{"compound": "the reaction Si3H8* → SiH3SiH2* + SiH3* on Si-terminated C54-TiSi2(111) precovered with 3.9 (Cp) per nm²", "system": "1.82 nm² cell", "method": "r2SCAN+rVV10//rev-vdW-DF2", "remark": "the same calculation in rev-vdW-DF2 missed its lab check on clean surfaces' barriers; the layer has a lower arrangement that the search missed; the saddle has no imaginary mode on a rigid slab; the layer rearranges into a higher form than its reference, and a lower one may exist; DFT didn't follow the whole path; it binds differently on the clean surface; the clean surface's cell may differ in width", "difference in gas-referenced transition-state energy between the covered and clean surfaces (covered − clean) [eV]": 2.55}
{"compound": "reaction HCOOH* → HCO* + OH* on Ru(10-15) precovered with 1.8 acac per nm²", "system": "1.69 nm² cell, acac: acetylacetonate", "method": "rev-vdW-DF2", "remark": "this method missed its lab check on clean surfaces' barriers; the clean surface's value is doubtful; the clean surface's cell may differ in width", "difference in gas-referenced transition-state energy between the covered and clean surfaces (covered − clean) [eV]": -0.25}
{"compound": "CH3CH2I* dissociation to CH3CHI* + H* on CH2CHCHCH2/Mo(110) with 1.8 CH2CHCHCH2 species/nm²", "system": "lateral cell area: 1.12 nm²", "method": "RPBE//rev-vdW-DF2", "remark": "the layer has a lower arrangement that the search missed; the clean surface's value is doubtful; only an estimate, as no saddle converged; a reactant or product has no intact minimum; further bonds break past the saddle", "difference in gas-referenced transition-state energy between the covered and clean surfaces (covered − clean) [eV]": 0.10}
{"compound": "the reaction N2O* → N2* + O* on Rh(111) precovered with 1.9 acac per nm²", "system": "1.57 nm² cell, acac: acetylacetonate", "method": "RPBE//rev-vdW-DF2", "remark": "the clean surface's cell may differ in width", "difference in gas-referenced transition-state energy between the covered and clean surfaces (covered − clean) [eV]": 0.13}
{"compound": "Co(CO)3(NO)* → Co(CO)3* + NO* on N-precovered, Si-terminated CoSi2(111) (5.4 N/nm²)", "system": "lateral cell area: 1.12 nm²", "method": "r2SCAN+rVV10//rev-vdW-DF2", "remark": "the same calculation in rev-vdW-DF2 missed its lab check on clean surfaces' barriers; the layer has a lower arrangement that the search missed; the barrier may be too high, as the path starts above the reactants' lowest state; the saddle has no imaginary mode on a rigid slab; the surface itself rearranges; the layer rearranges into a higher form than its reference, and a lower one may exist; may include a further rebuilding of the surface; the layer is metastable; the clean surface's value is doubtful; it binds differently on the clean surface", "difference in gas-referenced transition-state energy between the covered and clean surfaces (covered − clean) [eV]": -1.38}
{"compound": "reaction HI* → H* + I* on Ru/Si-terminated CsCl-type RuSi(110) precovered with 5.1 I per nm²", "system": "lateral cell area: 0.97 nm²", "method": "rev-vdW-DF2", "remark": "this method missed its lab check on clean surfaces' barriers; the clean surface's value is doubtful", "difference in gas-referenced transition-state energy between the covered and clean surfaces (covered − clean) [eV]": 0.27}
{"compound": "elementary step Ni(CH2CHCH2)2* → Ni(CH2CHCH2)(CH2CHCH)* + H* on NiSi(111) (Ni/Si termination) precovered with 2.6 H nm⁻²", "system": "lateral cell area: 1.16 nm²", "method": "r2SCAN+rVV10//rev-vdW-DF2", "remark": "the same calculation in rev-vdW-DF2 missed its lab check on clean surfaces' barriers; the layer rearranges into a higher form than its reference, and a lower one may exist; it binds differently on the clean surface", "difference in gas-referenced transition-state energy between the covered and clean surfaces (covered − clean) [eV]": 0.56}
{"compound": "H2O* → OH* + H* on O-precovered, Si-terminated tetragonal WSi2(112) (14.5 O/nm²)", "system": "lateral cell area: 1.24 nm²", "method": "rev-vdW-DF2", "remark": "this method missed its lab check on clean surfaces' barriers; the layer has a lower arrangement that the search missed; the surface itself rearranges; the layer rearranges into a higher form than its reference, and a lower one may exist; may include a further rebuilding of the surface; only an estimate, as no saddle converged", "difference in gas-referenced transition-state energy between the covered and clean surfaces (covered − clean) [eV]": 0.20}
{"compound": "dissociation of adsorbed SiH3N(CH3)2 into adsorbed SiH2N(CH3)2 and adsorbed H on the Si-terminated (011) surface of PtSi (b < a < c setting) precovered with 15.8 Si per nm²", "system": "lateral cell area: 1.58 nm²", "method": "r2SCAN+rVV10//rev-vdW-DF2", "remark": "the same calculation in rev-vdW-DF2 missed its lab check on clean surfaces' barriers; the surface itself rearranges; the search may have missed a lower arrangement of the layer; it binds differently on the clean surface", "difference in gas-referenced transition-state energy between the covered and clean surfaces (covered − clean) [eV]": 0.88}
{"compound": "N2H4* → 2 NH2* step on the Ir(111) surface at an EtCp precoverage of 1.9 per nm²", "system": "lateral cell area: 1.61 nm²", "method": "r2SCAN+rVV10//rev-vdW-DF2", "remark": "the same calculation in rev-vdW-DF2 missed its lab check on clean surfaces' barriers; the clean surface's cell may differ in width", "difference in gas-referenced transition-state energy between the covered and clean surfaces (covered − clean) [eV]": 0.61}
{"compound": "reaction AlH3(N(CH3)3)* → AlH2(N(CH3)3)* + H* on Al-terminated θ-CuAl2(001) precovered with 1.1 hfac per nm²", "system": "1.83 nm² cell, hfac: hexafluoroacetylacetonate", "method": "optB88-vdW//rev-vdW-DF2", "remark": "the same calculation in rev-vdW-DF2 missed its lab check on clean surfaces' barriers; the clean surface's cell may differ in width", "difference in gas-referenced transition-state energy between the covered and clean surfaces (covered − clean) [eV]": -0.53}
{"compound": "elementary step Si2Cl6* → SiCl2SiCl3* + Cl* on the Si termination of NiSi2(111) at 15.6 nm⁻² Ni precoverage", "system": "lateral cell area: 1.15 nm²", "method": "RPBE//rev-vdW-DF2", "remark": "the saddle is mainly another motion than the bond's breaking; it binds differently on the clean surface", "difference in gas-referenced transition-state energy between the covered and clean surfaces (covered − clean) [eV]": -0.57}